First-principles data

Crystal & Symmetry & Case & Method & Remark & Electron affinity (EA) [eV] \\
\hline
half-Heusler LuPtBi & F-43m, no. 216 & (110) surface, film thickness 9.2 Å & PBE & - & 3.57 \\
MgSiO3 (magnesium metasilicate) & C2/m, no. 12 & (001) surface, film thickness 16.5 Å & PBEsol & - & 3.31 \\
ordered GeS0.5Se0.5 & Pmc21, no. 26 & freestanding sheet, 3 ML & r2SCAN & doubtful & 3.39 \\
BAs & P63/mmc & sheet, 1 layer & rVV10 & - & 4.20 \\